Simulation summary

| crystal | method | reacting Nb-F bond length in reactant 1 [Å] | Nb–F Mayer bond order in the first reactant (reacting bond) | q(Nb) (Hirshfeld, reactant 1) [e] | d(Ge–H) of the reacting bond in the second reactant [Å] | second-reactant Mayer bond order for the Ge–H bond that undergoes reaction | Ge Hirshfeld charge (reactant 2) [e] |
|---|---|---|---|---|---|---|---|
| metathesis reaction NbF5 + GeH4 → NbHF4 + GeH3F in the gas phase | ωB97X-D3(BJ) | 1.87 | 0.93 | 1.16 | 1.53 | 0.96 | 0.24 |